{"formula": "hexagonal Pr(OH)₃", "xc": "r²SCAN", "mean electron mass [m_e]": 0.61}
{"formula": "Sn₆GeF₁₆", "sg": "C2/c", "xc": "r²SCAN+rVV10", "mean electron mass [m_e]": 1.30}
{"formula": "Sr₃AsP", "sg": "P2₁/c", "xc": "r²SCAN+rVV10", "mean electron mass [m_e]": 0.26}
{"formula": "C₁₄H₁₃Cl₂NO₂S", "sg": "P1̄", "xc": "r²SCAN+rVV10", "mean electron mass [m_e]": 5.10}
{"formula": "Cr₃H₉S₂O₁₅", "sg": "P1", "xc": "r²SCAN+U+rVV10", "mean electron mass [m_e]": 8.10}
{"formula": "SrSnTeSe", "sg": "Pmm2", "xc": "r²SCAN+rVV10", "mean electron mass [m_e]": 0.31}
{"formula": "RbSb4F13", "sg": "I4/m", "xc": "r²SCAN+rVV10", "mean electron mass [m_e]": 1.80}
{"formula": "ScGaO₃", "sg": "R3̄", "xc": "r²SCAN", "mean electron mass [m_e]": 2.40}
{"formula": "SrSiP₂", "sg": "I4̄2d", "xc": "r²SCAN", "mean electron mass [m_e]": 0.60}
{"formula": "C₂₀H₂₆MnN₄O₁₂S₂", "sg": "P1̄", "xc": "r²SCAN+rVV10", "mean electron mass [m_e]": 39.00}
{"formula": "K₂SiO₃", "sg": "P2₁/c", "xc": "r²SCAN", "mean electron mass [m_e]": 0.52}
{"formula": "Rb₂NdBiS₄", "sg": "P2/m", "xc": "r²SCAN+rVV10", "mean electron mass [m_e]": 0.46}
{"formula": "CaZrO₃", "sg": "R3c", "xc": "r²SCAN", "mean electron mass [m_e]": 2.20}
{"formula": "K3LiNp2O6", "sg": "C2/m", "xc": "r²SCAN", "mean electron mass [m_e]": 29.00}
{"formula": "Cs₂PrBiS₄", "sg": "P2/m", "xc": "r²SCAN+rVV10", "mean electron mass [m_e]": 0.43}
{"formula": "NaNb₃O₈", "sg": "Pmmn", "xc": "r²SCAN", "mean electron mass [m_e]": 1.10}
{"formula": "SiICl₂", "sg": "C2/m", "xc": "r²SCAN+rVV10", "mean electron mass [m_e]": 2.40}
{"formula": "Y₄Ga₂O₉", "sg": "Pbcn", "xc": "r²SCAN", "mean electron mass [m_e]": 0.41}
{"formula": "Ag(XeF₂)₂(PF₆)", "sg": "I4/mcm", "xc": "r²SCAN+rVV10", "mean electron mass [m_e]": 1.90}
{"formula": "Mg₂SiO₄", "sg": "Fddd", "xc": "r²SCAN", "mean electron mass [m_e]": 0.40}
{"formula": "Ge4TeSe3", "sg": "R3m", "xc": "r²SCAN+rVV10", "mean electron mass [m_e]": 0.24}
{"formula": "Na₃MnTi₂Se₆", "sg": "P1̄", "xc": "r²SCAN", "mean electron mass [m_e]": 1.80}
{"formula": "Cs₄Re₆Se₁₃", "sg": "C2/c", "xc": "r²SCAN+rVV10", "mean electron mass [m_e]": 2.10}
{"formula": "BaYAuTe₂Se", "sg": "Cmcm", "xc": "r²SCAN+rVV10", "mean electron mass [m_e]": 0.65}
{"formula": "RaEu₂NiO₅", "sg": "Immm", "xc": "r²SCAN+U", "mean electron mass [m_e]": 14.00}
{"formula": "K₂AgAlAs₂", "sg": "Ibam", "xc": "r²SCAN+rVV10", "mean electron mass [m_e]": 0.17}
{"formula": "MnHCl₄", "sg": "C2/c", "xc": "r²SCAN+U+rVV10", "mean electron mass [m_e]": 2.90}
{"formula": "Sb₂OSe₂", "sg": "Cmc2₁", "xc": "r²SCAN", "mean electron mass [m_e]": 0.29}
{"formula": "Cs₂SrThSe₄", "sg": "P2/m", "xc": "r²SCAN+rVV10", "mean electron mass [m_e]": 0.66}
{"formula": "KHCl₂", "sg": "I4/mcm", "xc": "r²SCAN+rVV10", "mean electron mass [m_e]": 0.43}
{"formula": "GdCoO3", "sg": "Pnma", "xc": "r²SCAN+U", "mean electron mass [m_e]": 1.10}
{"formula": "Li₂Ca₂IrO₆", "sg": "C2/m", "xc": "r²SCAN", "mean electron mass [m_e]": 9.20}